Calculated properties

r²SCAN+rVV10 gives Mo-doped polar orthorhombic (Pca2_1) HfO2 with Mo on 12.5% of the cation sites and compensating vacancies on 6.25% of the cation sites (stress-free, one quasi-random Hf26Mo4O64 cell) a mean Born effective charge on Mo atoms of 6.01 e, a mean Born effective charge on Hf atoms of 5.31 e and a mean Born effective charge on O atoms of -2.53 e.
RPBE//rev-vdW-DF2 predicts that the Pt(CH2CHCH2)2* → Pt(CH2CHCH2)* + CH2CHCH2* step on the Si-terminated PtSi(011) surface, indexed with b < a < c has an activation energy (E_a) relative to the adsorbed reactant state of 0.40 eV and a transition-state energy relative to the gas-phase reactant of -2.01 eV.
PBEsol gives O2Si (#152) (α-quartz structure, in tension along [2-1-13], other stresses relaxed) (remark: the indices depend on the axes' setting, which may be turned 180° about c from the usual one) a σ_true at 12.5% tensile strain of 15.9 GPa, a σ_true at 15% tensile strain of 20.7 GPa, a σ_true at 17.5% tensile strain of 25.3 GPa, a σ_true at 20% tensile strain of 30.0 GPa, a σ_true at 22.5% tensile strain of 34.5 GPa and a σ_true at 25% tensile strain of 38.7 GPa.
HSE06 gives YZn3 (Pnma) (r2SCAN structure, axes b < a < c) an areal ballistic conductance for transport normal to the (001) plane of 0.318 ×10¹⁵ S/m², an areal ballistic conductance for transport normal to the (100) plane of 0.418 ×10¹⁵ S/m², an areal ballistic conductance for transport normal to the (010) plane of 0.483 ×10¹⁵ S/m², an areal ballistic conductance for transport normal to the (110) plane of 0.466 ×10¹⁵ S/m², an areal ballistic conductance for transport normal to the (101) plane of 0.426 ×10¹⁵ S/m² and an areal ballistic conductance for transport normal to the (011) plane of 0.469 ×10¹⁵ S/m².
B2GP-PLYP-D3(BJ)//ωB97X-D3(BJ) gives the gas-phase dissociative ionization e⁻ + HfCpMe → HfCp + CH3⁺ + 2 e⁻ (remark: not checked against measurements; spin-contaminated) a thermodynamic threshold (T = 0 K) of 12.86 eV.
HSE06 gives F on O's site next to a vacancy of O in monoclinic ZrO2 (P21/c) (charge 0, spin 1/2, on the O site with 4 Zr at a mean 2.21 Å and the O site with 3 Zr at a mean 2.09 Å, about C1 symmetry, nucleus: Zr with 6 O at 2.09 to 2.26 Å, 3.34 Å from the atom with the most spin) (remark: hardly checked against measurements for such a metal; the orbital term is left out, and may be large; the isotropic part lacks core polarization) a b(⁹¹Zr) (axial hf coupling, A∥ = a + 2b) of -6.34 MHz.
LDA on r²SCAN+rVV10 geometries gives an orthorhombic (Pca2_1) Hf0.5Zr0.5O2(001) ferroelectric capacitor with O-terminated IrO2(100) electrodes at zero bias (8 cation planes thick, ordered alloy, rutile IrO2 strained to fit the film, abrupt single-domain model, polarization counted from cubic fluorite, polarized from bottom to top, with one O vacancy in the outermost layer at the top interface, one per 79 Å², neutral cell) (remark: not checked against measurements; the film became distorted at an interface) a vacancy formation energy E_f (O2 reference at 0 K, no correction) of 3.54 eV.
rev-vdW-DF2 predicts that the reaction Ti(CH3CH(CH3)O)3(NH2)* + H* → Ti(CH3CH(CH3)O)2(NH2)* + CH3CH(CH3)OH* on N/Ti-terminated TiN(100) (remark: this method puts whole depositions too far uphill) has a surface reaction energy ΔE, each adsorbate in its own cell of 1.58 eV.
HSE06 predicts that an iodine-on-phosphorus substitution (IP) in zinc-blende InP (#216) (with the pure elements as reservoirs) (remark: not checked against measurements) has a formation energy (E_F = E_g/2) of 0.77 eV, a stable charge state q at midgap E_F of 2 e and a defect formation energy ΔH_D,q (q = +2, E_F = E_V) of -0.64 eV.
ωB97X-D3(BJ) gives gaseous TiF2Cl⁺ (singlet, cation of: chlorodifluorotitanium) a zero-point vibrational energy of 0.175 eV.
HISS gives O2 as a molecular interstitial in an amorphous oxide with cation composition In:Ga = 2:1 (at a site beside a void where it rests at charge 0 as a triplet O2 molecule, with O bonded to In at 2.40 Å, and O bonded to In at 2.63 Å, Fermi level at the conduction band minimum, against O2 gas) (remark: a learned potential made the glass; not checked against measurements, and a related check on crystals missed; without dispersion; one site in one model) a ΔE_f (charge 0) of 1.46 eV, a ΔE_f (charge -1) of -0.50 eV and a ΔE_f (charge -2) of -1.05 eV.
r2SCAN predicts that a Ga atom (with a share of the trapped electrons; neighbours O at 1.94, 2.00, 2.01 and 2.25 Å; nearest metal Ga at 3.10 Å; 1.8 Å from the defect) at an O vacancy (charge 0; the missing O was bonded to 1 In, 1 Ga and 1 Zn; nearest metals Ga at 1.8 Å, In at 2.1 Å, Zn at 2.4 Å, Ga at 2.8 Å and Ga at 3.2 Å) in a-InGaZnO4 (remark: not checked against measurements; a learned potential made the glass; it may ionize in a larger cell; with the core hole its sign may differ) has a Ga 1s binding energy shift without final-state effects, relative to the Ga average in the defect-free film of 0.45 eV and a defect-induced initial-state shift in the Ga 1s binding energy of the same atom of 0.02 eV.
PBEsol ΔSCF on r²SCAN geometries predicts that a substitutional arsenic atom complexed with a substitutional gallium atom (AsSi–GaSi) in diamond cubic Si (#227) (charge 0, atom: As with 3 Si at 2.40 Å and 1 Ga at 2.49 Å, part of the defect) (remark: such values missed their lab check; one k-point can split like atoms by about 0.3 eV) has a ΔE_B(As 3d) relative to As_Si (q = +1) of -0.62 eV.
PBE0-D3(BJ)//ωB97X-D3(BJ) predicts that the TiBr3⁺ + Br + 2e⁻ channel in electron ionization of gaseous TiBr4 (remark: not checked against measurements) has a thermodynamic threshold (T = 0 K) of 11.84 eV.
r2SCAN predicts that the bound vacancy–hydrogen pair in Hf (#194) (H next to 3 Hf) (remark: rough, from a coarse k-mesh) has a V_rel of -5.8 Å3.
r²SCAN+rVV10 predicts that the reaction HfCp(NMe2)3 → Hf(C5H5)(NMe2)2* + NMe2* (HfCp(NMe2)3 = (cyclopentadienyl)tris(dimethylamido)hafnium) at a full inhibitor layer of benzotriazole (bound by benzotriazole → C6H5N3*; 2.0 per nm²) on bare W(110) (1.48 nm² cell) (remark: an unconfirmed saddle) has a TS bond length of the reacting Hf–N pair of 3.40 Å and a TS bond length of the reacting N–W pair of 2.25 Å.
r²SCAN on r²SCAN+rVV10 geometries gives a free-standing (-111) film of 2 cation layers cut from monoclinic (P21/c) HfO2 (with 4 × (O replaced by 2 F) on each face per 44 Å² cell) (remark: not checked against measurements; it may have no barrier to the lower form; only metastable) an E_surf (mean of both faces, relative to the crystal and free HF and H2O at 0 K) of -1.1 J/m², a total energy referenced to the monoclinic (P21/c) bulk crystal and isolated HF and H2O at T = 0 K of -714.2 meV per cation, a surface reaction energy for HF on the bare film, per O swapped for 2 F with H2O eliminated (negative if downhill) of -1.550 eV and an unsigned vacuum potential jump ΔV_vac between opposite faces of 0.00 eV.
ωB97M-V//ωB97X-D3(BJ) predicts that the gas-phase dissociative ionization e⁻ + SiI(NMe2)2 → Si(NMe2)2 + I⁺ + 2 e⁻ (remark: not checked against measurements) has a thermodynamic threshold (T = 0 K) of 11.65 eV.
r²SCAN ΔSCF on r²SCAN+rVV10 geometries predicts that a Cl atom (bonded to 3 Ir of the surface; one of 2 alike) of the adsorbed product of the step SiH2Cl* → SiH2* + Cl* (earlier: SiH2Cl2 dissociates at its bond to Cl) on bare Ir(111) (coverage 0.98 per nm²) (remark: its lab check passed, but had no case like this; one H had left the Si atom beforehand, which the equation doesn't show; the product may have lower forms) has a Cl 2p3/2 binding energy (referenced to the Fermi level, calibrated to one measured line) of 198.64 eV.
LAK on r²SCAN geometries gives SiGe:Sb (F-43m, N_Sb = 2.2×10²⁰ cm⁻³, 0.926% of Ge sites) (ordered alloy, periodic array of neutral dopants, at the undoped r2SCAN lattice, no spin-orbit coupling) (remark: not checked against measurements) a ΔE_VBM (doped minus undoped, host cores aligned) of -0.014 eV, an unfolded weight at the valence band edge E_v of 100 %, an atom-projected weight of Sb at the valence band edge E_V of 0.6 %, a host-core-aligned shift of the conduction band minimum (CBM) with doping of -0.024 eV, a CBM spectral weight of 99 % and a fraction of the conduction band edge state on antimony of 1.8 %.
r²SCAN+rVV10 predicts that a Si atom (bonded to N and 3 C) of gaseous trimethyl(pyrrolidino)silane (SiMe3(NC4H8)) (isolated molecule) has an internuclear distance of the silicon-nitrogen bond of 1.72 Å, a d_min(Si–C) of 1.87 Å and a d_max(Si–C) of 1.88 Å.
RPBE gives interstitial B at the Σ9 (221)[1-10] symmetric tilt grain boundary in fluorite CoSi2 (one solute atom per 1.27 nm²) (remark: not checked against measurements) a Rice-Wang change in cleavage work per impurity atom (negative when embrittling), impurity at its minimum-energy site on either cleaved surface of -0.29 eV.
a mean-field microkinetic model on optB88-vdW//rev-vdW-DF2 (worse than guessing on published processes) predicts that three-step thermal ALD of WSi2 with WOF4, SiHCl3 and H2 pulses, in that order, on Si-terminated tetragonal WSi2(112) (doses: 10 Pa for 2 s then 100 Pa for 10 s then 100 Pa for 10 s, with 5 s purges) (remark: this model missed its lab check; some by-products' volatility is assumed; saturation is unsure, as dense layers rebuild the surface; no growth of WSi2; that may be false, as this functional puts deposition too far uphill) has a net Si GPC at 300 °C of 0.00 atoms/nm² and a net W GPC at 300 °C of 0.00 atoms/nm².
rev-vdW-DF2//r²SCAN+rVV10 predicts that the reaction SiH2Cl2(g) → SiHCl2* + H* (dissociative adsorption; SiHCl2 goes to the Si atom and H to the Ge atom) at the two atoms of one dimer (bare Si and bare Ge) on clean Si0.5Ge0.5(001)-2×1, strained to the lattice of Si (−2.0%) (2.36 nm² cell) (remark: not checked against measurements; one random arrangement of the alloy) has a ΔE_ads before reaction (negative if bound) of -0.45 eV and a reaction energy ΔE, separated reactants → product of -1.74 eV.